Intact adsorbed Hf(NMe2)4 on fluorinated (001) surface of monoclinic HfO2 with a bridging F coverage of 7.6 nm⁻² (θ = 0.95 nm⁻²) was studied in r2SCAN on r2SCAN+rVV10 geometries (remark: one of several forms of this termination; the surface is metastable, as it has a lower form), where its ΔE_vac relative to the adsorbate-free surface equals -1.17 eV.
Within rev-vdW-DF2, an ordered monolayer of the amine C10H6F17N (R-NH2 → RNH2*, R = 1H,1H,2H,2H-perfluorodecyl) on adsorbate-free θ-phase TaN(0001) with Ta as the top layer (3.36 molecules/nm², 1 per cell) (remark: this kind of calculation missed its lab check) is found to have a coating thickness t (highest atom of the surface before coating to highest atom of the monolayer, H ignored) of 14.1 Å.
Within r2SCAN, an O atom (bonded to 2 Ga and 2 Zn; 2.23 Å from the defect) at an O vacancy with one H 3.9 Å away (charge -1; as H on metal; the missing O was bonded to 1 Ga and 3 Zn; the metals nearest to the vacant site are Ga at 1.6 Å, Zn at 1.6 Å, Ga at 2.0 Å, Ga at 3.2 Å and Ga at 3.3 Å) in a-In–Ga–Zn–O with cation ratio In:Ga:Zn = 1:3:2 (remark: not checked against measurements; a learned potential made the glass; it may ionize in a larger cell; metals trap two of the electrons, and in HSE06 such forms are almost never as stable as charge +1; without the cell's charged background, about 0.2 eV higher per unit of positive charge; with the core hole its sign may differ) is found to have an initial-state O 1s core-level shift (CLS) from the mean O binding energy in the defect-free film of -0.03 eV and an initial-state O 1s core-level binding energy shift relative to the same atom in the defect-free structure of -0.08 eV.
the reaction BF* + H* → HF* + B* on Ir(100) was studied in RPBE//rev-vdW-DF2, where its activation energy Ea (reference: reactants adsorbed separately) equals 1.95 eV.
Within PBEsol ΔSCF on r2SCAN+rVV10 geometries, a Cl atom (bonded to Ti; Cl-Ti 2.23 Å) of intact adsorbed TiCl4 on bare amorphous Al2O3 substrate (θ = 0.90 nm⁻²) (remark: not checked against measurements; one small patch, and a learned potential made the glass; at best metastable, as a reacted form is lower) is found to have a Cl 2p3/2 binding energy minus that of Cl bonded to Ti in gaseous TiCl4 of -1.87 eV.
Within ωB97X-D3(BJ), the encounter complex in the gas-phase protolytic reaction of Nb(OH)Cl4 with H2O yielding Nb(OH)2Cl3 and HCl (2S+1 = 1) is found to have an entropy minus the summed entropies of the isolated reactants, all at 1 bar and 298 K of -138.7 J/(mol K) and a Hirshfeld charge of the first reactant fragment of -0.19 e.
Within HISS, a titanium atom occupying a boron lattice site (Ti_B) in cubic boron monoarsenide (net magnetization 1 μB (q = 0), 2 μB (q = -1)) (remark: such values missed their lab check) is found to have a structural relaxation energy of the q = 0 state from the atomic positions of the q = -1 state of 0.03 eV, a dimensionless Huang–Rhys coupling constant S for the defect relaxing in charge state 0 from its charge -1 geometry of 1.0, an effective phonon energy at charge 0, 0/-1 configuration coordinate of 29 meV, a structural relaxation energy of the q = -1 state from the atomic positions of the q = 0 state of 0.03 eV, a dimensionless Huang–Rhys coupling constant S for the defect relaxing in charge state -1 from its charge 0 geometry of 1.0 and an effective phonon energy at charge -1, 0/-1 configuration coordinate of 29 meV.
Within r2SCAN, a beryllium atom occupying an aluminum lattice site adjacent to a silicon atom occupying an aluminum lattice site (Be_Al–Si_Al) in aluminium nitride (global-minimum configuration found for each charge state) (remark: not checked against measurements) is found to have a relaxation volume in charge state 0 of -7.6 Å^3, a formation energy sensitivity to equibiaxial tensile strain in the (001) plane for the defect with charge 0, ∂E_form/∂ε of 153 meV/%, a dE_f/dε for uniaxial stress ∥ [100] (ε > 0 in tension, q = 0, min. over orientations) of 49 meV/% and a strain derivative of the defect formation energy for uniaxial stress along [100] (tensile strain positive), charge state 0, maximum over defect orientations of 63 meV/%.
Within HISS, a selenium atom occupying an oxygen lattice site (Se_O) in monoclinic zirconium oxide (O site type: 3 × Zr at mean 2.09 Å, spin polarization 1 μB at q = +1 and 0 μB at q = 0) (remark: it has rearranged away from the named sites; one charge is never the lowest (negative U); the host also self-traps holes; from an extrapolated curve; such barriers missed their lab check, and real ones can be far lower) is found to have a classical hole trapping barrier from configuration-coordinate potential energy curves, defect charge 0 before capture of 0.78 eV.
Within HSE06-D3(BJ)//r2SCAN+rVV10 with a ωB97M-V cluster correction, the reaction O-H* + Si(OMe)4 + H2O → O-Si(OMe)3* + MeOH + H2O (first ligand exchange) on α-cristobalite SiO2(101) with 4.9 single silanols per nm² (1.63 nm² cell) (remark: r2SCAN+rVV10 missed its lab check on barriers; the saddle covers only part of the step) is found to have an activation energy from the adsorbed state of 1.32 eV, an energy of the transition state with respect to the infinitely separated reactants of -0.55 eV and an Ea,rev (from adsorbed products) of 1.30 eV.
An O atom (bonded to 1 In and 2 Ga; 2.51 Å from the defect) at an O vacancy holding one H (charge -1; as H on metal; the missing O was bonded to 1 In and 2 Ga; nearest metals In at 1.8 Å, Ga at 1.8 Å, Ga at 2.4 Å, Zn at 2.8 Å and In at 2.9 Å) in a-In–Ga–Zn–O with cation ratio In:Ga:Zn = 2:3:1 was studied in LAK on r2SCAN geometries (remark: such values missed their lab check; a learned potential made the glass; metals trap two of the electrons, and in HSE06 such forms are almost never as stable as charge +1), where its nuclear quadrupole coupling constant C_Q of ¹⁷O equals 4.31 MHz.
The chromium interstitial (Cr_i) in rock-salt lead monoselenide (Fm-3m) was studied in HSE06 (remark: a lower state may be missing; a charge may not be stable; a further charge may be stable; this method missed its lab check), where its most positive stable charge state equals 2 e.